Calculated properties

1. Al(CH$_3$)$_3$ on Al/Ni-terminated NiAl(110) in the presence of preadsorbed chlorine (7.5 × 10¹⁴ atoms/cm²), supercell area of 0.94 nm²: rev-vdW-DF2 longest Al-C bond length in the adsorbate 1.99 angstrom